Calculated properties

According to ωB97M-V/SMD//B3LYP-D4 with no outer waters, [Ce(C6H5O7)(OH)(H2O)4]⁰(aq) (square antiprismatic, singlet, ligand bound by 1 alcohol O and 2 carboxyl O, protonated at carboxyl O; ligand, in any protonation state: citrate) has a WBI(Ce–O_alcohol) of 0.89, a minimum WBI of the Ce–O bonds to the ligand's carboxyl donor atoms of 0.50, a maximum Ce–O(carboxyl) Wiberg bond index (WBI) of 0.58, a WBI(Ce–OH) of 1.15, a smallest Wiberg bond order among the Ce–OH2 bonds of 0.29 and a highest Wiberg bond index (WBI) between Ce and a coordinated water molecule of 0.31.